Computed values

Q: What does DFT-PBEsol give for Pt2Pd2GeSi3 (space group Pm)?
A: The DOS near E_F (about ±0.2 eV) is 0.288 states/eV per atom.

Task: estimate the WC result for B20 CoGe (P = 2 GPa).
Answer: mean atomic volume 12 Å³/atom

Task: estimate the revPBE result for gamma-Si3N4 (P = 4 GPa).
Answer: computed min. direct gap 3.362 eV
When Si3N4 (γ, spinel, Fd-3m) at ambient pressure is measured, the band gap is 5.05 eV (direct).

Task: estimate the DFT-PBE result for FeNi2 (space group Fmmm, #69).
Answer: DOS near E_F (about ±0.4 eV) 0.981 states/eV per atom, spin polarisation near the Fermi level -56.02 % and maximum site-projected spin moment 2.701 μ_B